DFT results

| Compound | Symmetry | Case | Method | Remark | Result |
|---|---|---|---|---|---|
| B32 LiAl | - | under biaxial strain of +2% in the (001) plane, other dimensions fixed | PBEsol | - | density of states within about 0.2 eV of the Fermi level 0.184 states/eV per atom; mean Fermi velocity 5.685 10⁵ m/s; Drude plasma energy (mean over directions) 3.066 eV; Drude plasma energy (in the basal plane) 3.200 eV; Drude plasma energy (along c) 2.777 eV; resistivity times mean free path, ρλ (mean over directions) 32.05 10⁻¹⁶ Ω m² |
| WTaNb2C4 | P4/mmm | - | PBE | doubtful | density of states within about 0.2 eV of the Fermi level 0.374 states/eV per atom |
| MAX-phase Ti2AlN | - | - | PBE | - | density of states within about 0.2 eV of the Fermi level 0.461 states/eV per atom |
| LiPd2Sn | Fm-3m | - | PBEsol | - | density of states within about 0.2 eV of the Fermi level 0.398 states/eV per atom; mean Fermi velocity 8.648 10⁵ m/s; shear modulus (Hill average) 24.77 GPa; Young's modulus (Hill average) 69.77 GPa; elastic constant C11 132.5 GPa; elastic constant C12 123.8 GPa |
| AlB2-type YB2 | P6/mmm | under uniaxial strain of +2% in the [11-20] direction, other dimensions fixed | PBEsol | - | density of states within about 0.2 eV of the Fermi level 0.326 states/eV per atom; mean Fermi velocity 6.013 10⁵ m/s; Drude plasma energy (mean over directions) 5.173 eV; resistivity times mean free path, ρλ (mean over directions) 11.62 10⁻¹⁶ Ω m²; energy relative to the unstrained cell 5.436 meV/atom; uniaxial stress, positive in tension 7.199 GPa |
| B2 CoAl | Pm-3m | +1.6% biaxial strain in the (001) plane, other dimensions held | PBE | - | density of states within about 0.2 eV of the Fermi level 0.483 states/eV per atom; mean Fermi velocity 2.963 10⁵ m/s; Drude plasma energy (mean over directions) 3.885 eV; Drude plasma energy (in the basal plane) 3.912 eV; Drude plasma energy (along c) 3.830 eV; resistivity times mean free path, ρλ (mean over directions) 17.29 10⁻¹⁶ Ω m² |
| WMoRhAl5 | P4/mmm | - | PBEsol | - | density of states within about 0.2 eV of the Fermi level 0.718 states/eV per atom; shear modulus (Hill average) 67.98 GPa; Young's modulus (Hill average) 179.6 GPa; elastic constant C11 226.7 GPa; elastic constant C12 159.4 GPa; elastic constant C13 121.9 GPa |
| WIr2Cu | P4/mmm | - | PBEsol | - | density of states within about 0.2 eV of the Fermi level 0.781 states/eV per atom; mean Fermi velocity 5.320 10⁵ m/s; shear modulus (Hill average) 140.4 GPa; Young's modulus (Hill average) 362.9 GPa; elastic constant C11 534.9 GPa; elastic constant C12 134.6 GPa |